DFT results

- amorphous InGaZnO4 (a-InGaZnO4), In atom (bonded to 6 O; 3.94 Å from the defect) at an O vacancy (charge 0; the missing O was bonded to 3 In and 1 Zn; nearest metals In at 1.7 Å, Zn at 1.7 Å, In at 2.3 Å, In at 2.6 Å and Ga at 3.6 Å): r2SCAN (remark: such values missed their lab check, which had only other elements; a learned potential made the glass; the sign means little, as η is near 1) C_Q (e²qQ/h) of ¹¹⁵In 315 MHz, ηQ 0.95